Calculated properties

Formula	System	Method	Remark	Nearest-neighbour distance from adsorbate Si to surface Si [Å]	r_max(Si–H), adsorbate-internal bonds [Å]
SiH3 adsorbate on Si-terminated Mo3Si(110) bearing 17.7 F atoms nm⁻²	surface cell area 1.35 nm²	rev-vdW-DF2	the surface itself rearranges; the layer rearranges into a higher form than its reference, and a lower one may exist	2.40	1.49